Compound & Space group & System & Functional & Remark & Result & expt. \\
\hline
Al2 C1 N1 Ti4 & P-3m1 & (0001) biaxial strain, ε$_{∥}$ = +2.25%, ε$_{⊥}$ = 0 & GGA-PBE & - & mean nearest-neighbour (NN) spacing 2.313 angstrom; minimum first-shell coordination distance d$_{min}$ of C 2.127 angstrom; longest C bond length in the first coordination shell 2.127 angstrom & - \\
zinc-blende ZrC & F-43m & - & PET-MAD-S 1.6 (machine-learned potential) & - & B$_{0}$ 152 GPa & ZrC (Fm-3m): bulk modulus 226 GPa (initial value from lattice parameter compression, shock-based marker pressure scale, high-pressure X-ray diffraction) \\
O6 Sb2 W1 & Aea2 & +1.5% isotropic strain within the (010) plane & MACE-MPA-0 (machine-learned potential) & doubtful: it relaxed to a cell whose proportions differ from the given one's by over 8% & E$_{strained}$ − E$_{unstrained}$ 2.335 meV per atom; average in-plane normal stress (+ tensile, − compressive) 1.578 GPa & - \\
As1 H1 Te3 & R-3 & - & PBE+D3 & - & minimum optical phonon frequency ω$_{min}$ at the Γ point (imaginary modes negative) -621.2 cm⁻¹ & - \\
TlNaTiF6 & F-43m & - & GGA-PBE & - & theoretical band gap 3.75 eV & - \\
ordered Hf$_{0.25}$Zr$_{0.5}$Ti$_{0.25}$O$_{2}$ & Cmmm & - & GGA-PBE & without LO-TO splitting & highest optical phonon frequency at Γ 765 cm⁻¹ & - \\
Rb2NaBiCl6 & P4/mmm & - & AM05 & - & theoretical band gap 1.55 eV & - \\
MnCoB2 & Pmn21 & - & WC & doubtful: it includes the strain energy of another functional's geometry & enthalpy of formation -0.44 eV/atom & - \\
ordered WS$_{1.25}$Se$_{0.75}$ & Pm & ordered Pm structure with 54% unlike-atom pairs & PET-OMAD-S+D3(BJ) (machine-learned potential) & - & enthalpy of formation -0.85 eV/atom & - \\
ZnSnO3 & C2/m & - & GGA-PBE & - & B$_{0}$ 119 GPa & - \\
O3 Sc1 Y1 & P3m1 & - & MACE-MPA-0 (machine-learned potential) & - & average volume per atom 12.7 Å³ per atom & - \\
cubic RbCdCl3 & Pm-3m & on the lattice of CsCdCl3 & GGA-PBEsol & - & theoretical lowest direct band-gap energy E$_{dir}$ 2.070 eV & - \\